DFT results

[r2SCAN with a full core hole] amorphous mixed oxide of indium, gallium and zinc in the atomic proportions 2:1:1, O atom (neighbours In at 2.01 Å (which has 4 O), In at 2.09 Å (5 O), In at 2.12 Å (5 O)), quenched structure 1, no defects, broadening of 1 eV, energy axis shifted so the ZnO peak matches experiment (remark: not checked against measurements; a learned potential made the glass): peak absorption cross section at the oxygen K edge (1st peak out of 2) = 0.88 Mb, maximum cross-section σ_max of O K-edge absorption peak 2 of 2 = 0.84 Mb
[r2SCAN with a full core hole] amorphous InGaZnO4 generated with a cooling rate of 270 K/ps, O atom (neighbours Ga at 1.80 Å (which has 4 O), Ga at 1.88 Å (5 O), In at 2.05 Å (6 O)), quenched structure 4, no defects, broadening of 1 eV, energy axis shifted so the ZnO peak matches experiment (remark: not checked against measurements; a learned potential made the glass): peak absorption cross section at the oxygen K edge (1st peak out of 3) = 1.14 Mb, maximum cross-section σ_max of O K-edge absorption peak 2 of 3 = 0.71 Mb, absolute height of the 3rd of 3 oxygen K-edge absorption peaks = 0.42 Mb
[LAK with a full core hole on r2SCAN geometries] a-InGaO (In:Ga = 3:1), O atom (neighbours Ga at 1.87 Å (which has 5 O), Ga at 1.88 Å (5 O), In at 2.35 Å (6 O)), quenched structure 1, no defects, broadening of 1 eV, energy axis shifted so the ZnO peak matches experiment (remark: not checked against measurements; a learned potential made the glass): peak absorption cross section at the oxygen K edge (1st peak out of 4) = 1.03 Mb, maximum cross-section σ_max of O K-edge absorption peak 2 of 4 = 0.72 Mb, absolute height of the 3rd of 4 oxygen K-edge absorption peaks = 0.59 Mb, absolute height of the 4th of 4 oxygen K-edge XAS peaks = 0.55 Mb
[r2SCAN with a full core hole] amorphous mixed oxide of indium, gallium and zinc in the atomic proportions 3:1:2, O atom (neighbours Zn at 1.99 Å (which has 4 O), In at 2.14 Å (5 O), In at 2.30 Å (5 O), In at 2.39 Å (4 O); 2.97 Å from the defect) at an O vacancy (charge 0; the missing O was bonded to 3 In and 1 Zn; nearest metals Zn at 1.5 Å, In at 2.0 Å, In at 2.4 Å, In at 2.7 Å and In at 3.4 Å), convolved with a 1 eV broadening function, energies calibrated on the observed peak of ZnO (remark: not checked against measurements; a learned potential made the glass; includes a lasting rearrangement of the glass): peak absorption cross section at the oxygen K edge (1st peak out of 2) = 0.76 Mb, maximum cross-section σ_max of O K-edge absorption peak 2 of 2 = 0.88 Mb
[r2SCAN with a full core hole] amorphous In-Ga-Zn oxide (In:Ga:Zn = 5:1:3), O atom (neighbours Zn at 1.96 Å (which has 4 O), In at 2.18 Å (6 O), In at 2.19 Å (6 O), In at 2.20 Å (6 O)), defect-free, quenched sample 1, 1 eV broadening, energy scale calibrated to ZnO's measured peak (remark: not checked against measurements; a learned potential made the glass): peak absorption cross section at the oxygen K edge (1st peak out of 4) = 0.76 Mb, maximum cross-section σ_max of O K-edge absorption peak 2 of 4 = 0.81 Mb, absolute height of the 3rd of 4 oxygen K-edge absorption peaks = 0.80 Mb, absolute height of the 4th of 4 oxygen K-edge XAS peaks = 0.69 Mb
[r2SCAN with half a core hole] amorphous mixed oxide of indium, gallium and zinc in the atomic proportions 1:1:2, O atom (neighbours Ga at 1.83 Å (which has 4 O), Zn at 1.91 Å (4 O), Zn at 1.94 Å (4 O), Zn at 2.50 Å (5 O)), defect-free quenched model 1 in its rearranged, lower-energy state, convolved with a 1 eV broadening function, energy axis calibrated on the observed ZnO peak (remark: not checked against measurements; a learned potential made the glass): peak absorption cross section at the oxygen K edge (1st peak out of 3) = 1.27 Mb, maximum cross-section σ_max of O K-edge absorption peak 2 of 3 = 0.47 Mb, absolute height of the 3rd of 3 oxygen K-edge absorption peaks = 0.44 Mb
[r2SCAN with half a core hole] amorphous mixed oxide of indium, gallium and zinc in the atomic proportions 1:1:4, O atom (neighbours Zn at 1.94 Å (which has 4 O), Zn at 1.96 Å (4 O), Zn at 1.97 Å (4 O), Zn at 2.05 Å (5 O)), quenched structure 4, no defects, broadening of 1 eV, energy axis shifted so the ZnO peak matches experiment (remark: not checked against measurements; a learned potential made the glass): peak absorption cross section at the oxygen K edge (1st peak out of 3) = 1.00 Mb, maximum cross-section σ_max of O K-edge absorption peak 2 of 3 = 1.04 Mb, absolute height of the 3rd of 3 oxygen K-edge absorption peaks = 0.57 Mb
[r2SCAN with a full core hole] a-InGaO (In:Ga = 1:1), O atom (neighbours Ga at 1.92 Å (which has 4 O), Ga at 2.09 Å (5 O), In at 2.25 Å (6 O), In at 2.28 Å (6 O)), quenched structure 1, no defects, broadening of 1 eV, energy axis shifted so the ZnO peak matches experiment (remark: not checked against measurements; a learned potential made the glass): peak absorption cross section at the oxygen K edge (1st peak out of 3) = 1.27 Mb, maximum cross-section σ_max of O K-edge absorption peak 2 of 3 = 0.97 Mb, absolute height of the 3rd of 3 oxygen K-edge absorption peaks = 0.99 Mb
[r2SCAN with half a core hole] In2O3 (amorphous), O atom (of a hydroxyl; neighbours In at 2.17 Å (which has 6 O), In at 2.35 Å (6 O); H at 0.995 Å; 0.99 Å from the defect) at interstitial H (charge +1; as a hydroxyl; nearest metals In at 2.4 Å, In at 2.4 Å, In at 2.8 Å, In at 2.9 Å and In at 3.3 Å), convolved with a 1 eV broadening function, energies calibrated on the observed peak of ZnO (remark: not checked against measurements; a learned potential made the glass): peak absorption cross section at the oxygen K edge (1st peak out of 5) = 0.83 Mb, maximum cross-section σ_max of O K-edge absorption peak 2 of 5 = 0.75 Mb, absolute height of the 3rd of 5 oxygen K-edge absorption peaks = 1.12 Mb, absolute height of the 4th of 5 oxygen K-edge XAS peaks = 1.07 Mb, absolute height of the 5th of 5 oxygen K-edge XAS peaks = 0.50 Mb
[r2SCAN with a full core hole] amorphous mixed oxide of indium, gallium and zinc in the atomic proportions 1:3:2, O atom (neighbours Ga at 1.85 Å (which has 4 O), Zn at 1.90 Å (4 O), Ga at 2.09 Å (5 O); 3.48 Å from the defect) at an O vacancy (charge +2; the missing O was bonded to 3 Ga; nearest metals Ga at 1.7 Å, Ga at 1.9 Å, Zn at 3.1 Å, Zn at 3.3 Å and Ga at 3.4 Å), convolved with a 1 eV broadening function, energies calibrated on the observed peak of ZnO (remark: not checked against measurements; a learned potential made the glass; includes a lasting rearrangement of the glass): peak absorption cross section at the oxygen K edge (1st peak out of 3) = 1.02 Mb, maximum cross-section σ_max of O K-edge absorption peak 2 of 3 = 1.03 Mb, absolute height of the 3rd of 3 oxygen K-edge absorption peaks = 0.41 Mb
[r2SCAN with half a core hole] amorphous mixed oxide of indium, gallium and zinc in the atomic proportions 1:2:1, O atom (of a hydroxyl; neighbours Zn at 2.02 Å (which has 5 O), Zn at 2.19 Å (4 O), In at 2.21 Å (5 O); H at 0.978 Å; 0.98 Å from the defect) at interstitial H (charge +1; as a hydroxyl; nearest metals Zn at 2.3 Å, Ga at 2.5 Å, In at 2.7 Å, Zn at 2.8 Å and Ga at 3.0 Å), convolved with a 1 eV broadening function, energies calibrated on the observed peak of ZnO (remark: not checked against measurements; a learned potential made the glass; includes a lasting rearrangement of the glass): peak absorption cross section at the oxygen K edge (1st peak out of 2) = 1.29 Mb, maximum cross-section σ_max of O K-edge absorption peak 2 of 2 = 0.56 Mb
[r2SCAN with half a core hole] amorphous In-Ga-Zn oxide (In:Ga:Zn = 4:1:1), O atom (neighbours In at 2.05 Å (which has 5 O), In at 2.07 Å (5 O), In at 2.14 Å (4 O); 2.44 Å from the defect) at an O vacancy (charge 0; the missing O was bonded to 4 In; nearest metals In at 1.6 Å, In at 2.0 Å, In at 2.2 Å, In at 2.6 Å and Ga at 3.7 Å), 1 eV broadening, energy scale calibrated to ZnO's measured peak (remark: not checked against measurements; a learned potential made the glass; it may ionize in a larger cell): peak absorption cross section at the oxygen K edge (1st peak out of 5) = 1.11 Mb, maximum cross-section σ_max of O K-edge absorption peak 2 of 5 = 0.88 Mb, absolute height of the 3rd of 5 oxygen K-edge absorption peaks = 0.67 Mb, absolute height of the 4th of 5 oxygen K-edge XAS peaks = 0.59 Mb, absolute height of the 5th of 5 oxygen K-edge XAS peaks = 0.42 Mb